Simulation summary

* adsorbate-free Ir(111), Mo atom (in Cl2MoO; bonded to O and 2 Cl, and to 2 Ir of the surface) of the adsorbed product of the step MoO2Cl2 → MoOCl2* + O*, surface coverage 0.98 nm⁻²: r2SCAN ΔSCF on r2SCAN+rVV10 geometries (remark: not checked against measurements; the product may have lower forms; less sure for a transition metal in a compound) vacuum-referenced Mo 3d5/2 binding-energy shift (work function of the adsorbate-free surface added) vs. gas-phase MoO2Cl2 (Mo bonded to 2 O and 2 Cl) -4.70 eV, Mo 3d5/2 initial-state CLS (vs. Mo bonded to 2 O and 2 Cl in gas-phase MoO2Cl2, adsorbate-free surface work function added) -0.60 eV, final-state (screening) part of the Mo 3d5/2 shift (relative to Mo bonded to 2 O and 2 Cl in gaseous MoO2Cl2, after adding the adsorbate-free surface's work function) -4.10 eV
* monoclinic hafnia (P2_1/c), Cu in an interstitial position complexed with a substitutional La impurity at the Hf site (Cu_{i}–La_{Hf}), total spin moment of 1 μB in the +1 charge state and 0 μB in the 0 charge state: DFT-r2SCAN mass-weighted displacement ΔQ between charge states +1 and 0 6.62 amu^½ Å, max. atomic displacement, +1/0 0.68 Å
* monoclinic zirconium dioxide (P2_1/c), Zr vacancy complexed with a substitutional Cl impurity at the O site (V_{Zr}–Cl_{O}), charge -1, on the O site with 3 Zr at 2.05 to 2.16 Å, atom: Zr with 6 O at 1.94 to 2.26 Å and 1 Cl at 2.94 Å, 2.3 Å from the defect: PBEsol ΔSCF on r2SCAN geometries (remark: such values missed their lab check, which had only other elements) Zr 3d core-level shift relative to the perfect crystal -0.28 eV
* the gas-phase ligand exchange MoH2(O)Cl2 + SiH4 → MoH3(O)Cl + SiH3Cl: ωB97X-D3(BJ) Si-Cl distance (new bond, second product) 2.05 Å, Mayer bond index for the Si-Cl bond formed in the second product 1.13, partial atomic charge of silicon in the second product (Hirshfeld method) 0.34 e